Calculated properties

rhombohedral yttrium oxide fluoride in R3̄m, no. 166, Y-site C, Δμi = 0 for all elements, relative to the elemental phases by DFT-HSE06 (remark: an unsure finite-size correction; a hybrid suits this metal reservoir poorly; not checked against measurements) -> defect formation energy at the valence band maximum (q = -5) 36.96 eV
clean InAs(001)-(2×4)β2, reaction PH3(g) → PH2* + H* (dissociative adsorption; PH2 goes to the In atom and H to the As atom) at a threefold atom at the trench's edge and the dimer atom that it bears (bare In and bare As), 2.96 nm² supercell by r2SCAN+rVV10 (remark: this method missed its lab check on barriers) -> activation energy with respect to the adsorbed reactant 1.17 eV, apparent barrier referenced to separated reactants 0.50 eV, activation energy of the reverse reaction 1.11 eV
Ru at the coherent interface of Ir(111) with Ru(0001), one solute atom per 0.77 nm², matched at 1:1 surface cells, rotated by 0°, Ru strained by 0.5% and 0.5% by DFT-PBEsol (remark: the same calculation in r2SCAN missed its lab check; an idealized interface, with no sites tried inside the Ru; the conductor would break within itself first) -> change in ideal work of separation per segregant atom, Rice-Wang thermodynamic model, segregant on the Ir fracture surface (negative if embrittling) -0.14 eV
amorphous oxide of In and Zn in the atomic ratio 1:1, O atom (neighbours Zn at 1.96 Å (which has 4 O), In at 2.11 Å (5 O), In at 2.17 Å (4 O), In at 2.37 Å (6 O); 2.52 Å from the defect) at an O vacancy (charge +2; the missing O was bonded to 4 In; nearest metals In at 2.2 Å, In at 2.3 Å, In at 2.4 Å, In at 2.8 Å and Zn at 3.2 Å) by r2SCAN ΔSCF (remark: not checked against measurements; a learned potential made the glass; without the cell's charged background, about 0.2 eV higher per unit of positive charge) -> core-electron binding energy shift ΔCEBE of O 1s from the O mean in the defect-free film 0.94 eV